* Sc<sub>2</sub>Ge<sub>2</sub>Se<sub>5</sub> (space group #8), neutral Se vacancy (site 1 of 5), periodic cell with 36 atoms: evGW0@r2SCAN (remark: doubtful) calculated maximum gap around the Fermi energy 0.825 eV, calculated E<sub>LUMO</sub> − E<sub>HOMO</sub> 0.825 eV